Simulation summary

Q: What does r2SCAN ΔSCF on r2SCAN+rVV10 geometries give for a surface Rh atom (bonded to 9 Rh, and to Ta of the adsorbate; 0.1 Å below the adsorbate-free surface's top heavy atom) beside intact adsorbed TaCl5 on bare Rh(111) (coverage 1.01 per nm²) (remark: its lab check passed, but had no case like this)?
A: The Rh 3d5/2 BE (vs. E$_{F}$, one-point calibration to experiment) is 307.01 eV, the rhodium 3d5/2 core-electron binding energy shift (ΔCEBE) from the same level in the substrate is -0.21 eV, the Rh 3d5/2 CLS in the initial-state approximation, relative to the substrate peak is -0.48 eV and the relaxation contribution to the Rh 3d5/2 chemical shift with respect to the substrate peak is 0.27 eV.